compound; symmetry; case; functional; result
AuGa₅; #140; wavelength: 633, thickness: 10; GGA-PBEsol; "⟨σ_abs⟩/V over the 700–1350 nm band for a small sphere in H₂O 1.7 μm² per μm³; avg. imaginary dielectric constant from band-to-band transitions (800–2500 nm) 95.1"
BaRu₂Sb₂; #139; -; r²SCAN; "⟨σ_abs⟩/V over the 700–1350 nm band for a small sphere in H₂O 6.7 μm² per μm³; ⟨σ_abs⟩/V over the 400–700 nm band for a small sphere in H₂O 19.0 μm² per μm³"
Na3RhSi; P-6m2; -; r²SCAN; "⟨σ_abs⟩/V over the 700–1350 nm band for a small sphere in H₂O 7.8 μm² per μm³; ⟨σ_abs⟩/V over the 400–700 nm band for a small sphere in H₂O 52.8 μm² per μm³"
SrPt₂Ge₂; #129; -; r²SCAN; "⟨σ_abs⟩/V over the 700–1350 nm band for a small sphere in H₂O 4.5 μm² per μm³; ⟨σ_abs⟩/V over the 400–700 nm band for a small sphere in H₂O 30.0 μm² per μm³"